Calculated properties

Compound & Space group & Case & Theory & Remark & Result \\
\hline
amorphous SiO2 with 4.1 OH per nm² & - & band of the Si-O stretch of OH bonded to Si (mixed with the bend of OH bonded to Si; motion of the slab's own bonds; one mode per cell) at the reacting site after the step O-H* + SiCl4 → O-SiCl3* + HCl, 1.5 nm² cell & PBEsol & such values missed their lab check in r2SCAN+rVV10; one small patch, and a learned potential made the glass; the product may have lower forms & harmonic wavenumber 887 cm-1 \\
baddeleyite-type HfO2 & - & complex of substitutional Ca on the Hf site and substitutional Si on the Hf site, charge -2, C1 symmetry, local vibrational mode: the 2nd highest of 2 & r2SCAN & its lab check passed, but had no case like this; the structure may be metastable in r2SCAN & harmonic wavenumber 871 cm-1; harmonic wavenumber (³⁰Si in place of ²⁸Si at the defect's Si) 865 cm-1 \\
gaseous CuBr2⁺ & - & triplet, cation of: copper dibromide & ωB97X-D3(BJ) & a ground state's spin is unsure & harmonic wavenumber (mode 1 of 4 in ascending order) 48 cm-1; harmonic wavenumber (mode 2 of 4 in ascending order) 50 cm-1; harmonic wavenumber (mode 3 of 4 in ascending order) 164 cm-1; harmonic wavenumber (mode 4 of 4 in ascending order) 264 cm-1 \\
clean Si(001)-(2×1) surface & - & gain peak (mostly the As-H stretch of AsH2 bonded to Si) in the infrared difference spectrum (after less before, reacting groups only, field normal to the surface, 20 cm-1 line width) of the step AsH3(g) → AsH2* + H* (at neighbouring atoms of two dimers in one row (bare Si and bare Ge)), 2.4 nm² surface cell & r2SCAN+rVV10 & the product may have lower forms & harmonic wavenumber 2154 cm-1 \\
Ru(0001) (clean) & - & gain peak (mostly the O-H stretch of OH bonded to three Ru) in the infrared difference spectrum (after less before, reacting groups only, field normal to the surface, 20 cm-1 line width) of the step H2O → OH* + H* (H2O dissociates at a bond to H), 1.0 nm² surface cell & r2SCAN+rVV10 & such values missed their lab check in r2SCAN+rVV10; the product may have lower forms & harmonic wavenumber 3760 cm-1 \\
4H-SiC & - & complex of Si on the C site and O at an interstitial site, 4H polytype, charge 0, C1 symmetry, local vibrational mode: the 2nd highest of 3 found about its light atoms, an asymmetric Si-Si-Si stretch, in a phonon gap & HSE06 at r2SCAN's lattice & its lab check passed, but had no case like this; the structure changed as it relaxed & harmonic wavenumber 700 cm-1 \\
(0001) surface of β-Si3N4 bearing 6.0 NH2 and 6.0 NH per square nanometer & - & band of the antisymmetric Si-N stretch of NH bonded to two Si (mixed with the bend of NH bonded to two Si; one mode per cell) at the reacting site before the step N-H* + MoF6 → N-MoF5* + HF, 1.5 nm² surface cell & PBEsol & such values missed their lab check in r2SCAN+rVV10; less sure, as it couples to atoms that were held & harmonic wavenumber 931 cm-1 \\
monoclinic ZrO2 & P21/c & C on O's site next to C on O's site, charge +4, at a 3-fold site of O, C1 symmetry, local vibrational mode: the 3rd highest of 3 & HSE06 at r2SCAN's lattice & its lab check passed, but had no case like this & harmonic wavenumber 980 cm-1 \\
c-In2O3 & - & N at an interstitial site, charge +2, C1 symmetry, local vibrational mode: the highest of 3 & RPBE at r2SCAN's lattice & its lab check passed, but had no case like this & harmonic wavenumber 1104 cm-1 \\
GaN & - & interstitial N, charge +1, Cs symmetry, local vibrational mode: the highest of 2, mainly a stretch of N-N & RPBE at r2SCAN's lattice & - & harmonic wavenumber 1485 cm-1 \\
fluorinated α-Al2O3(1-102), with 8.2 terminal F and 8.2 bridging F per nm² & - & band of the Al-F stretch of F bonded to Al (mixed with the motion of the slab's own bonds; the higher in wavenumber of 2 such; one mode per cell), 1.2 nm² surface cell & r2SCAN+rVV10 & such values missed their lab check in r2SCAN+rVV10 & harmonic wavenumber 948 cm-1 \\
gaseous OsI3 & - & name: osmium triiodide & ωB97X-D3(BJ) & - & harmonic wavenumber (mode 1 of 6 in ascending order) 26 cm-1; harmonic wavenumber (mode 2 of 6 in ascending order) 50 cm-1; harmonic wavenumber (mode 3 of 6 in ascending order) 51 cm-1; harmonic wavenumber (mode 4 of 6 in ascending order) 189 cm-1; harmonic wavenumber (mode 5 of 6 in ascending order) 248 cm-1; harmonic wavenumber (mode 6 of 6 in ascending order) 256 cm-1 \\
(SH + H)/Ge(100)-(2×1) with one pair on every dimer and all pairs oriented alike along the row & - & band of the Ge-H stretch of GeH bonded to three Ge (4 modes per cell), 1.3 nm² surface cell & rev-vdW-DF2 & - & harmonic wavenumber (intensity-weighted mean) 1977 cm-1 \\
ZnO & - & substitutional C on the O site, charge -1, Cs symmetry, local vibrational mode: the highest of 3, mainly a stretch of Zn-C & r2SCAN & its lab check passed, but had no case like this & harmonic wavenumber 633 cm-1; harmonic wavenumber (¹³C in place of ¹²C at the defect's C) 613 cm-1 \\
gaseous Ga(NH2)⁺ & - & doublet, cation of: amidogallium & ωB97X-D3(BJ) & - & harmonic wavenumber (mode 1 of 6 in ascending order) 241 cm-1; harmonic wavenumber (mode 2 of 6 in ascending order) 427 cm-1; harmonic wavenumber (mode 3 of 6 in ascending order) 443 cm-1; harmonic wavenumber (mode 4 of 6 in ascending order) 1540 cm-1; harmonic wavenumber (mode 5 of 6 in ascending order) 3422 cm-1; harmonic wavenumber (mode 6 of 6 in ascending order) 3515 cm-1 \\
gaseous CuBr2⁻ & - & singlet, anion of: copper dibromide & ωB97X-D3(BJ) & - & harmonic wavenumber (mode 1 of 4 in ascending order) 81 cm-1; harmonic wavenumber (mode 2 of 4 in ascending order) 82 cm-1; harmonic wavenumber (mode 3 of 4 in ascending order) 180 cm-1; harmonic wavenumber (mode 4 of 4 in ascending order) 320 cm-1 \\
InGaZnO4 & P2/m, #10 & complex of substitutional Si on the Ga site and substitutional Si on the Ga site, Ga and Zn ordered in rows, charge +2, Ci but nearly C2h symmetry, local vibrational mode: the 8th highest of 8 & r2SCAN & its lab check passed, but had no case like this & harmonic wavenumber 804 cm-1; harmonic wavenumber (³⁰Si in place of ²⁸Si at both of the defect's Si) 800 cm-1 \\
monoclinic Ga2O3 & - & complex of substitutional C on the O site and substitutional Ti on the Ga site, charge -1, at a 4-fold site of O and a 6-fold site of Ga, C1 symmetry, local vibrational mode: the only one & HSE06 at r2SCAN's lattice & its lab check passed, but had no case like this & harmonic wavenumber 930 cm-1 \\
h-BN & P63/mmc & C on N's site next to interstitial H, at the measured lattice, charge 0, C3v symmetry, local vibrational mode: the only one, mainly a stretch of C-H & r2SCAN & - & harmonic wavenumber 2965 cm-1; harmonic wavenumber (D in place of the defect's H) 2165 cm-1; harmonic wavenumber (¹³C in place of ¹²C at the defect's C) 2958 cm-1 \\
gaseous MnOF & - & name: fluorooxomanganese & ωB97X-D3(BJ) & - & harmonic wavenumber (mode 1 of 4 in ascending order) 79 cm-1; harmonic wavenumber (mode 2 of 4 in ascending order) 128 cm-1; harmonic wavenumber (mode 3 of 4 in ascending order) 537 cm-1; harmonic wavenumber (mode 4 of 4 in ascending order) 697 cm-1 \\
2H-MoS2 & P63/mmc & interstitial H, 2H polytype, at the measured lattice, charge 0, Cs symmetry, local vibrational mode: the highest of 3, mainly a stretch of S-H & PBEsol & - & harmonic wavenumber 1764 cm-1 \\
gaseous Zr(O)H2 & - & name: dihydridooxozirconium & ωB97X-D3(BJ) & - & harmonic wavenumber (mode 1 of 6 in ascending order) 392 cm-1; harmonic wavenumber (mode 2 of 6 in ascending order) 502 cm-1; harmonic wavenumber (mode 3 of 6 in ascending order) 607 cm-1; harmonic wavenumber (mode 4 of 6 in ascending order) 1010 cm-1; harmonic wavenumber (mode 5 of 6 in ascending order) 1609 cm-1; harmonic wavenumber (mode 6 of 6 in ascending order) 1652 cm-1 \\
rhombohedral perovskite LaAlO3 & - & complex of substitutional Mg on the Al site and substitutional N on the O site, charge +3, C1 symmetry, local vibrational mode: the highest of 2 found about its light atoms, mainly a stretch of O-N & RPBE at r2SCAN's lattice & its lab check passed, but had no case like this; the defect has a further local mode, which wasn't calculated & harmonic wavenumber 1054 cm-1 \\
bixbyite Y2O3 & - & complex of substitutional Al on the Y site and substitutional Zr on the Y site, charge -1, C1 symmetry, local vibrational mode: the only one found about its light atoms, mainly a stretch of O-Al & PBEsol at r2SCAN's lattice & its lab check passed, but had no case like this; the structure may be metastable in r2SCAN & harmonic wavenumber 623 cm-1 \\